YSc2AlN4 (Pmmm) by LDA => E$_f$ -1.95 eV per atom
BaCl$_2$ (P$\bar{6}$2m) by PBE+D4 => E$_f$ -2.78 eV per atom; vs lab value: BaCl2 (Pnma): formation enthalpy -196.88 kcal/mol, or -2.8459 eV/atom